Crystal; Space group; Method; Result
CaFe3Si4O12; C2; HSE06; computed band-gap energy 3.16 eV
AsF6Li2Na; R3; r2SCAN; "distance between the nearest lithium and fluorine atoms 1.84 Å; distance between the nearest arsenic and fluorine atoms 1.87 Å; distance between the nearest sodium and fluorine atoms 2.32 Å"
Al6CuRh5; Immm; r2SCAN; "color coordinate L* 75; a* 4; colour coordinate b* 11; CIELAB chroma 12"
Cd2Cs3KPb2; Pm; r2SCAN shifted to the HSE06 gap + SOC; "refractive index (589 nm, 52° from c) 3.44; RI at 589 nm (along b) 3.21; refractive index at 589 nm in a direction 35° from the a axis 2.48"
AgCuFe2O4; P-6m2; r2SCAN+U; splitting between the top valence band and the next same-spin band 0.00 eV
La3Mo4O16F; P-1; r2SCAN; "electron effective mass along a direction 20° from [110] 4.3 m0; electron effective mass along a direction 19° from [1−10] 12 m0"
CuSrZn11; C2/m; r2SCAN; resistivity–mean free path product along the worst axis 14.2 ×10⁻¹⁶ Ω m²
P5SeSr8; I-4; r2SCAN+rVV10; E_f -1.43 eV atom⁻¹